First-principles data

alpha-P4S4 (C2/c); r2SCAN+rVV10; ρ: 2.26 g/cc; energy above the convex hull of competing phases: 24 meV atom⁻¹; E_coh: 3.47 eV atom⁻¹; vs measured: density = 2.22 g/cm³ (α, 290 K, monoclinic)
F1 K2 O3 Rb1 Te1 (Cm); r²SCAN; ρ: 3.63 g/cc; energy above the convex hull of competing phases: 3 meV atom⁻¹; E_coh: 3.71 eV atom⁻¹
Cu2 Pd2 Sn2 Zn3 (R-3m); GGA-PBEsol; ρ: 9.00 g/cc; D(EF): 0.29 per eV per atom
Ba1 Se4 Ti1 Tl2 (I-42m); r²SCAN; ρ: 6.16 g/cc; E_coh: 3.88 eV atom⁻¹
Ir1 S1 Sb1 (Pca2_1), without spin polarization; r²SCAN; ρ: 10.25 g/cc; E_coh: 4.79 eV atom⁻¹; vs measured: Ir1 S1 Sb1 (tolovkite, P213): density = 10.5 g/cm³
Ba1 H1 I1 (P4/nmm); r²SCAN; ρ: 5.01 g/cc; energy above the convex hull of competing phases: -45 meV atom⁻¹; E_coh: 3.32 eV atom⁻¹; vs measured: density = 4.8 g/cm³ (PbClF type, 298 K)
Nb1 O15 P5 (C2); r²SCAN; ρ: 2.79 g/cc; energy above the convex hull of competing phases: 43 meV atom⁻¹; E_coh: 5.41 eV atom⁻¹
Cl6 K2 Li1 V1 (Fm-3m); r2SCAN+rVV10; ρ: 2.50 g/cc; E_coh: 3.67 eV atom⁻¹
olivine-type Na2BeF4; r2SCAN+rVV10; ρ: 2.58 g/cc; energy above the convex hull of competing phases: -25 meV atom⁻¹; E_coh: 4.66 eV atom⁻¹; vs measured: density = 2.47 g/cm³ (orthorhombic, 298 K)
Cl3 P1 (R-3); r2SCAN+D4; ρ: 1.89 g/cc
Ni1 P1 Zr1 (Pnma); r²SCAN; ρ: 7.11 g/cc; energy above the convex hull of competing phases: 64 meV atom⁻¹; E_coh: 5.77 eV atom⁻¹; D(EF): 0.45 per eV per atom
LaYAu (Pnma); GGA-PBEsol; ρ: 8.50 g/cc; D(EF): 1.14 per eV per atom
Cs2Nb3TcO12 (P213); r²SCAN; ρ: 4.83 g/cc; energy above the convex hull of competing phases: 39 meV atom⁻¹; E_coh: 5.88 eV atom⁻¹
Cu2ZnHfTe4 (P-42m); GGA-PBE; ρ: 6.35 g/cc; energy above the convex hull of competing phases: 24 meV atom⁻¹; E_coh: 3.47 eV atom⁻¹
delafossite AuAlO2 (R-3m); vdW-DF-cx; ρ: 9.52 g/cc; energy above the convex hull of competing phases: 22 meV atom⁻¹
In2 Te3 (Pmmn); r2SCAN+rVV10; ρ: 5.62 g/cc; energy above the convex hull of competing phases: 21 meV atom⁻¹; E_coh: 2.95 eV atom⁻¹; vs measured: In2 Te3 (F-43m): cohesive energy = 2.72 eV per atom (heats of formation); In2 Te3 (fcc, F-43m): density = 5.78 g/cm³